a mean-field microkinetic model on r2SCAN+rVV10//rev-vdW-DF2 (worse than guessing on published processes) run on thermal ALD of Mo on Mo(110) using CpMo(CO)3H followed by CH3CH2OH, doses: 10 Pa for 2 s then 100 Pa for 10 s, with 5 s purges (remark: this model missed its lab check; the model has no sink for the precursor's carbon, so any that stays limits growth; no growth of Mo, with solid C favoured; that may be false, as this functional puts deposition too far uphill; not yet steady) finished: net Mo GPC at 200 °C = 0.013 atoms/nm²